DFT results

[r²SCAN with HSE06 band edges] pyrite-type MgO2, H in an interstitial position, reservoirs: phases into which the host would decompose (remark: further charges may be stable): formation energy with Fermi level at valence band top (charge 0) = 0.75 eV, formation energy with Fermi level at valence band top (charge -1) = 3.18 eV
[r2SCAN] alpha-GaN, Li in an interstitial position next to a substitutional In impurity at the Ga site: binding energy (positive if they attract) (In_Ga(0) + Li_i(+1) → In_Ga–Li_i(+1)) = 0.07 eV
[r²SCAN with HSE06 band edges] half-Heusler NiSnZr, H in an interstitial position, in the growth limit that most favours this defect: formation energy with Fermi level in mid gap = 0.90 eV
[HSE06] monoclinic HfO2, substitutional Y impurity at the Hf site next to a substitutional W impurity at the Hf site (remark: the host may rearrange around Y_Hf(+1)): binding energy (positive if they attract) (Fermi level at the host's own trapped hole's level) = 0.10 eV
[r²SCAN+U] CoCuF4 [Cmmm, no. 65], (110) slab, a half layer of Cu termination above F: tensile surface stress averaged over directions = 0.0 N/m
[r2SCAN] Fe3Co2Al3 [R3m], (11-20) surface, ending in Fe3Co2Al3 over Fe3Co2Al3: work function = 4.73 eV
[r²SCAN with HSE06 band edges] Pb2(BO3)Br [P321], interstitial Br, in the growth that favours it most: formation energy with Fermi level in mid gap = 0.82 eV
[HSE06] AgLi2Sb [F-43m, no. 216], (110) slab, AgLi2Sb termination above AgLi2Sb, from the bulk band edges: ionization energy = 3.83 eV
[r²SCAN+rVV10] ZrSnS4 [Pmn21]: layer electron affinity = 6.28 eV, layer thickness between outermost nuclei = 2.91 Å, layer strain when freed = 0.0 %, layer spacing in the crystal = 5.95 Å, shortest contact between layers = 3.70 Å
[r2SCAN] ScPtZn [Cmcm], (001) surface, ending in Zn over ScPt: work function = 4.09 eV
[r²SCAN with HSE06 band edges] Ag2ZnSnS4 [I-4], Mn on Sn's site (remark: further charges may be stable): transition level above valence band (+1/0) = 0.37 eV, transition level below conduction band (+1/0) = 1.26 eV, transition level above valence band (0/-1) = 0.93 eV, transition level below conduction band (0/-1) = 0.70 eV, transition level above valence band (-1/-2) = 1.42 eV, transition level below conduction band (-1/-2) = 0.21 eV
[HSE06] alphaII-O5PV, substitutional Mo impurity at the vanadium site (remark: further charges may be stable): transition level above valence band (+1/0) = 1.83 eV, transition level below conduction band (+1/0) = 1.27 eV
[r²SCAN+rVV10 with HSE06 band edges] AgCu2NbSe4 [P-42m], interstitial Se, in the growth that favours it most: formation energy with Fermi level at valence band top (charge +2) = 1.68 eV, formation energy with Fermi level at valence band top (charge +1) = 1.22 eV, formation energy with Fermi level at valence band top (charge 0) = 1.58 eV, formation energy with Fermi level at valence band top (charge -1) = 3.54 eV, formation energy with Fermi level at valence band top (charge -2) = 6.10 eV
[r2SCAN] Ba2GeO4 [P2_1/c, no. 14], (001) slab, Ba termination above O: outer atoms move out from slab middle (Ba) = -0.17 Å
[HSE06] Ca2MoNbO6 [C2/m, no. 12], (11-1) slab, O termination above NbMoO2, from the bulk band edges: electron affinity = 2.29 eV
[r²SCAN+rVV10] AlH4KO14P4 [P-1, no. 2], (-122) slab, H (out of HPO) termination above HO2 (out of HPO6), HPO, PO4 (out of HPO6), KAl, HPO6, PO (out of HPO) and HPO: outer atoms move out from slab middle (H) = -0.05 Å
[HSE06] Ca2MgWO6 [P21/c], N on O's site, site 4e at 0.26 0.72 0.45 (remark: further charges may be stable): transition level above valence band (+3/+2) = 1.31 eV, transition level below conduction band (+3/+2) = 3.54 eV, transition level above valence band (+2/-1) = 2.01 eV, transition level below conduction band (+2/-1) = 2.84 eV
[r²SCAN with HSE06 band edges] Na3SbO3 [I-43m], interstitial O, in the growth that favours it most: formation energy with Fermi level in mid gap = 1.75 eV
[r²SCAN+rVV10 with HSE06 band edges] BH7LiN [Pnma, no. 62], substitutional C impurity at the N site, reservoirs: phases into which the host would decompose: formation energy with Fermi level at valence band top (charge +1) = -1.40 eV, formation energy with Fermi level at valence band top (charge 0) = 2.31 eV, formation energy with Fermi level at valence band top (charge -1) = 7.49 eV
[PBE0] beta-Ga2O3 [C2/m, no. 12], substitutional N impurity at the O site next to a substitutional Li impurity at the Ga site: binding energy (positive if they attract) (Li_Ga(+1) + N_O(+2) → Li_Ga–N_O(+3)) = 4.22 eV, binding energy (positive if they attract) (Li_Ga(0) + N_O(+2) → Li_Ga–N_O(+2)) = 3.42 eV, binding energy (positive if they attract) (Li_Ga(0) + N_O(+1) → Li_Ga–N_O(+1)) = 2.63 eV, binding energy (positive if they attract) (Li_Ga(-1) + N_O(+1) → Li_Ga–N_O(0)) = 1.70 eV, binding energy (positive if they attract) (Li_Ga(-2) + N_O(0) → Li_Ga–N_O(-2)) = -0.26 eV, binding energy (positive if they attract) (Li_Ga(-2) + N_O(-1) → Li_Ga–N_O(-3)) = -1.57 eV
[r2SCAN] BeCN2 [I-42d, no. 122], (110) slab, N termination above BeC: surface energy = 0.32 J/m²
[r²SCAN+rVV10 with HSE06 band edges] AgGaSe4Si [I-4, no. 82], substitutional F impurity at the Se site: transition level above valence band (+1/-1) = 1.42 eV, transition level below conduction band (+1/-1) = 1.22 eV
[r2SCAN] CaPPd3 [Aea2, no. 41], (011) slab, a half layer of Pd termination above Pd and PdP and, on the other side, a half layer of Pd termination above Pd and P: mean surface energy = 1.28 J/m², mean tensile surface stress averaged over directions = 1.0 N/m
[r2SCAN] AlPd2Sr2 [Fdd2, no. 43], (111) slab, Sr termination above Al: work function = 2.33 eV